formula, symmetry, case, method, remark, substitution energy [eV]
Mo2S3Te, P-3m1, "Se substituting for Te (Se_Te), 1-in-6 replacement", rev-vdW-DF2, -, -0.98
thortveitite (scandium disilicate), C2/m, "Re substituting for Sc (Re_Sc), 1-in-8 replacement", DFT (PBEsol), -, 8.96
Ti4Pd, I4/mmm, "Ta substituting for Ti (Ta_Ti) (next to 1 Pd and 13 Ti), 1-in-20 replacement", r2SCAN meta-GGA, -, -0.07
Zr8N3O2, C2/m, "Sn substituting for Zr (next to 2 N and 2 O), 1 in 16", HSE06 hybrid DFT, -, 2.54
TaSe2 (tantalum diselenide), P-6m2, "Re substituting for Ta (Re_Ta) (site 3 of 3), 1-in-12 replacement", r2SCAN meta-GGA, doubtful: it includes the strain energy of another functional's geometry, 1.14
Rb2ZnTe2, Ibam, "As substituting for Te, 1 in 12", PBEsol+D3, doubtful: it includes the strain energy of another functional's geometry, 1.88
rhombohedral barium bismuthate, R-3, "Ta substituting for Ba (Ta_Ba), 1-in-8 replacement", GAM, doubtful: it includes the strain energy of another functional's geometry, -1.41
La2AgGa10, C2/m, "In substituting for Ga (In_Ga) (site 1 of 4), 1-in-40 replacement", SevenNet-l3i5 (machine-learned potential), -, 0.18
Fe3Al2Si, P-3m1, "Zn substituting for Si, 1 in 9", MACE-MPA-0 (machine-learned potential), -, 1.86
chalcopyrite silver thiogallate, I-42d, "P substituting for Ag (P_Ag), 1-in-10 replacement", DFT (PBEsol), -, 2.43
CuBS2, I-42d, "Se substituting for B (Se_B), 1-in-10 replacement", HSE06 hybrid DFT, doubtful: it includes the strain energy of another functional's geometry, 4.26
YB6 (yttrium hexaboride), Pm-3m, "W substituting for Y (W_Y), 1-in-4 replacement", SevenNet-l3i5 (machine-learned potential), -, 6.42